First-principles data

* aqueous cleavage of the Si-O bond of Si(OSiH3)2(CH3)-OSiH3 (a cluster model of a low-k organosilicate) by water (helped by F⁻), 3 added explicit waters, c(etchant) = 1 mol/L, along the associative path: r²SCAN-D4/SMD//B3LYP-D4 (remark: this method missed its lab check; the change with temperature is unreliable) log10 of the Eyring rate constant per bond (s⁻¹) at 80 °C and 1 M etchant -1.0
* attack by H2O2, with retention of its O–O bond, that ruptures the Sn–O bond of a Sn(OH)F2-OSn(OH)3 cluster representing SnO2 in aqueous medium, 1 M etchant, 3 more waters treated explicitly, bond from the metal to the incoming group forms first: LC-ωPBE-D3(BJ)/SMD//B3LYP-D4 (remark: this method missed its lab check; the change with temperature is unreliable; rough, as its top isn't a saddle; the metal has fewer neighbors than in many solids, so may react far more easily than its film; the metal may hold too few waters; ωB97M-V's barriers on metals are below measured ones; forms with a further bridge, which can be much lower, were left out) log10 of the Eyring rate constant per bond (s⁻¹) at 80 °C and 1 M etchant 4.0
* aqueous cleavage of the Si-Si bond of Si(OH)-Si at a corner of a ten-atom cage cut from silicon and capped with H, as on a (111) face (a cluster model of silicon) by water (helped by H3PO4), 3 added explicit waters, c(etchant) = 1 mol/L, along the associative path: r²SCAN-D4/SMD//B3LYP-D4 (remark: this method missed its lab check; the change with temperature is unreliable) log10 of the Eyring rate constant per bond (s⁻¹) at 80 °C and 1 M etchant -2.7, log10 of the Eyring rate constant per bond (s⁻¹) at 160 °C and 1 M etchant -1.7
* the aqueous cleavage of the Ti-O bond of Ti(OH)2F-OTi(OH)3 (a cluster model of TiO2) by OH⁻, 3 further explicit waters, etchant at 1 mol/L, hydrolysis: r²SCAN-D4/SMD//B3LYP-D4 (remark: this method missed its lab check; the change with temperature is unreliable; the metal has fewer neighbors than in many solids, so may react far more easily than its film; the metal may hold too few waters; ωB97M-V's barriers on metals are below measured ones; forms with a further bridge, which can be much lower, were left out) log10 of the Eyring rate constant per bond (s⁻¹) at 80 °C and 1 M etchant 8.2
* the aqueous oxidation of the Si-Ge bond of Si(GeH3)(OH)2-GeH3 (a cluster model of SiGe) by H2O2, no further explicit waters, etchant at 1 mol/L, one-step oxidation: ωB97M-V/C-PCM//B3LYP-D4 (remark: this method missed its lab check; the change with temperature is unreliable; ωB97M-V's barriers for Ge and SiGe are far above those from measured etch rates) log10 of the Eyring rate constant per bond (s⁻¹) at 80 °C and 1 M etchant -8.2
* Si-C scission in Si(OH)3-CF3 by H3O⁺-mediated hydrolysis in water, modelling a low-k film before or after plasma exposure, 3 added explicit waters, c(etchant) = 1 mol/L, along the associative path: r²SCAN-D4/SMD//B3LYP-D4 (remark: this method missed its lab check; the change with temperature is unreliable; probably too high, as the hydronium must stay beside the bond) log10 of the Eyring rate constant per bond (s⁻¹) at 80 °C and 1 M etchant -10.4, log10 of the Eyring rate constant per bond (s⁻¹) at 160 °C and 1 M etchant -8.3
* the aqueous cleavage of the Si-Si bond of SiH(SiH3)F-SiH3 (a cluster model of silicon) by water (helped by H3PO4), 3 further explicit waters, etchant at 1 mol/L, associative path: ωB97M-V/C-PCM//B3LYP-D4 (remark: this method missed its lab check; the change with temperature is unreliable) log10 of the Eyring rate constant per bond (s⁻¹) at 80 °C and 1 M etchant -6.2, log10 of the Eyring rate constant per bond (s⁻¹) at 160 °C and 1 M etchant -4.5
* Si–O bond cleavage in Si(OSiH3)(OH)2-OH (SiO2 cluster model) by HF with H3PO4 in aqueous solution, 3 more waters included explicitly, 1 mol dm⁻³ etchant with its components already associated, proceeds associatively: PBE0-D3(BJ)/SMD//B3LYP-D4 (remark: this method missed its lab check; the change with temperature is unreliable) log10 of the Eyring rate constant per bond (s⁻¹) at 80 °C and 1 M preassociated etchant 2.9, log10 of the Eyring rate constant per bond (s⁻¹) at 160 °C and 1 M preassociated etchant 2.6
* aqueous W–N bond cleavage by HF and H3O⁺ in the WO2(OH)-NHWO2OH cluster model of an oxidized tungsten nitride surface, 1 M pre-complexed etchant, +3 explicit H2O, new metal-ligand bond forms first: PBE0-D3(BJ)/SMD//B3LYP-D4 (remark: this method missed its lab check; the change with temperature is unreliable; the metal has fewer neighbors than in many solids, so may react far more easily than its film; the metal may hold too few waters; ωB97M-V's barriers on metals are below measured ones; forms with a further bridge, which can be much lower, were left out) log10 of the Eyring rate constant per bond (s⁻¹) at 80 °C and 1 M preassociated etchant 8.7
* H3O⁺-mediated hydrolytic cleavage of the Si–Si bond in the silicon model cluster SiH(OH)2-SiH3 in aqueous acid, reactants plus 3 explicit H2O, etchant conc. 1 M, direct non-adduct route: PBE0-D3(BJ)/SMD//B3LYP-D4 (remark: this method missed its lab check; the change with temperature is unreliable; probably too high, as the hydronium must stay beside the bond) log10 of the Eyring rate constant per bond (s⁻¹) at 80 °C and 1 M etchant -9.4, log10 of the Eyring rate constant per bond (s⁻¹) at 160 °C and 1 M etchant -7.2
* aqueous cleavage of the P-O bond of PO(OH)2-OPO(OH)2 (a cluster model of phosphosilicate glass) by F⁻, 3 added explicit waters, c(etchant) = 1 mol/L, along the associative path: ωB97M-V/C-PCM//B3LYP-D4 (remark: this method missed its lab check; the change with temperature is unreliable) log10 of the Eyring rate constant per bond (s⁻¹) at 80 °C and 1 M etchant -0.3
* OH⁻-induced Si–O scission of Si(OH)3-OSi(NH2)3 (SiON cluster model) in water, 3 added explicit waters, c(etchant) = 1 mol/L, along the associative path: r²SCAN-D4/SMD//B3LYP-D4 (remark: this method missed its lab check; the change with temperature is unreliable) log10 of the Eyring rate constant per bond (s⁻¹) at 80 °C and 1 M etchant 3.7
* the aqueous cleavage of the Ge-Ge bond of Ge(OH)2-Ge on an edge of a ten-atom cage cut from germanium and capped with H, as on a (100) face (a cluster model of germanium) by HF2⁻, 3 further explicit waters, etchant at 1 mol/L, associative path: PBE0-D3(BJ)/SMD//B3LYP-D4 (remark: this method missed its lab check; the change with temperature is unreliable; ωB97M-V's barriers for Ge and SiGe are far above those from measured etch rates) log10 of the Eyring rate constant per bond (s⁻¹) at 80 °C and 1 M etchant -5.6
* the aqueous cleavage of the Sn-O bond of Sn(OH)-OSnOH (a cluster model of SnO) by H2O2 (keeping its O-O bond), 3 further explicit waters, etchant at 1 mol/L, a path on which the metal first binds the new group: ωB97M-V/C-PCM//B3LYP-D4 (remark: this method missed its lab check; the change with temperature is unreliable; the metal has fewer neighbors than in many solids, so may react far more easily than its film; the metal may hold too few waters; ωB97M-V's barriers on metals are below measured ones; forms with a further bridge, which can be much lower, were left out) log10 of the Eyring rate constant per bond (s⁻¹) at 80 °C and 1 M etchant 7.2
* rupture of the Si–Si bond in SiH2F-SiH3 (a cluster representing silicon) by hydrolysis in aqueous medium with H3PO4 as promoter, 3 added explicit waters, c(etchant) = 1 mol/L, along the associative path: ωB97M-V/C-PCM//B3LYP-D4 (remark: this method missed its lab check; the change with temperature is unreliable; the vibrations don't confirm a saddle) log10 of the Eyring rate constant per bond (s⁻¹) at 80 °C and 1 M etchant -5.2, log10 of the Eyring rate constant per bond (s⁻¹) at 160 °C and 1 M etchant -3.5
* aqueous OH⁻ attack on the Si-H bond in SiH2(CH3)-H as a cluster model of hydrogen-rich SiC or SiCO, 3 added explicit waters, c(etchant) = 1 mol/L, along the associative path: DLPNO-CCSD(T)/CBS//B3LYP-D4 plus ωB97M-V/SMD solvation (remark: this method missed its lab check; the change with temperature is unreliable) log10 of the Eyring rate constant per bond (s⁻¹) at 80 °C and 1 M etchant 0.9
* silicon-germanium bond oxidation by an aqueous etchant of H2O2 plus HF in the Si(GeH3)2(OH)-GeH3 cluster used to model SiGe, 3 more explicit waters, c(etchant) = 1 mol/L, etchant preassembled, oxidation in multiple steps: LC-ωPBE-D3(BJ)/SMD//B3LYP-D4 (remark: this method missed its lab check; the change with temperature is unreliable; a structure keeps a stray imaginary mode; ωB97M-V's barriers for Ge and SiGe are far above those from measured etch rates) log10 of the Eyring rate constant per bond (s⁻¹) at 80 °C and 1 M preassociated etchant -4.9
* aqueous cleavage of the Si-N bond of SiCl(OH)2-NHSiH3 (a cluster model of nitride with leftover Cl) by F⁻ with NH4⁺, 3 more waters included explicitly, 1 mol dm⁻³ etchant with its components already associated, proceeds associatively: ωB97M-V/C-PCM//B3LYP-D4 (remark: this method missed its lab check; the change with temperature is unreliable; ωB97M-V's Si-N barriers are far below those from measured etch rates) log10 of the Eyring rate constant per bond (s⁻¹) at 80 °C and 1 M preassociated etchant 2.9
* reaction in water of the H2PO4⁻ anion with the silicon nitride model compound Si(NHSiH3)(NH2)2-NHSiH3 to break the Si–N bond, 3 added explicit waters, c(etchant) = 1 mol/L, along the associative path: PBE0-D3(BJ)/SMD//B3LYP-D4 (remark: this method missed its lab check; the change with temperature is unreliable; ωB97M-V's Si-N barriers are far below those from measured etch rates) log10 of the Eyring rate constant per bond (s⁻¹) at 80 °C and 1 M etchant 6.6, log10 of the Eyring rate constant per bond (s⁻¹) at 160 °C and 1 M etchant 5.8
* water-induced rupture of the Ge–Ge bond in the model germanium cluster Ge(OH)3-GeH3 with the aid of NH3 in aqueous medium, 3 added explicit waters, c(etchant) = 1 mol/L, along the associative path: LC-ωPBE-D3(BJ)/SMD//B3LYP-D4 (remark: this method missed its lab check; the change with temperature is unreliable; ωB97M-V's barriers for Ge and SiGe are far above those from measured etch rates) log10 of the Eyring rate constant per bond (s⁻¹) at 80 °C and 1 M etchant -6.0
* cleavage of the Si–Si bond in the Si cluster model SiF3-SiH2F by HF in water, 3 added explicit waters, c(etchant) = 1 mol/L, along the associative path: ωB97M-V/C-PCM//B3LYP-D4 (remark: this method missed its lab check; the change with temperature is unreliable) log10 of the Eyring rate constant per bond (s⁻¹) at 80 °C and 1 M etchant -5.2
* Si-Si bond of the silicon native-oxide cluster model SiH(OSiH3)2-SiH3 undergoing oxidation by H2O2 plus NH3 in aqueous solution, 3 more explicit waters, c(etchant) = 1 mol/L, etchant preassembled, oxidation in multiple steps: PBE0-D3(BJ)/SMD//B3LYP-D4 (remark: this method missed its lab check; the change with temperature is unreliable; rough, as its top isn't a saddle) log10 of the Eyring rate constant per bond (s⁻¹) at 80 °C and 1 M preassociated etchant 2.8
* Ge–Ge oxidation by H2SO5(aq) in the GeH(GeH3)(OH)-GeH3 cluster model of Ge, 3 more explicit waters, c(etchant) = 1 mol/L, etchant preassembled, oxidation in multiple steps: ωB97M-V/C-PCM//B3LYP-D4 (remark: this method missed its lab check; the change with temperature is unreliable; B3LYP-D4 and ωB97M-V disagree, so the saddle may be misplaced; probably too high, as this functional overestimates saddles with a long O-O bond; ωB97M-V's barriers for Ge and SiGe are far above those from measured etch rates) log10 of the Eyring rate constant per bond (s⁻¹) at 80 °C and 1 M preassociated etchant -5.7, log10 of the Eyring rate constant per bond (s⁻¹) at 130 °C and 1 M preassociated etchant -4.5
* the aqueous cleavage of the Sc-N bond of ScF2(H2O)-NHSc(OH)2(H2O) (a cluster model of ScN) by HF2⁻, 3 further explicit waters, etchant at 1 mol/L, a path on which the metal first binds the new group: ωB97M-V/C-PCM//B3LYP-D4 (remark: this method missed its lab check; the change with temperature is unreliable; the metal has fewer neighbors than in many solids, so may react far more easily than its film; the metal may hold too few waters; ωB97M-V's barriers on metals are below measured ones; forms with a further bridge, which can be much lower, were left out) log10 of the Eyring rate constant per bond (s⁻¹) at 80 °C and 1 M etchant 5.3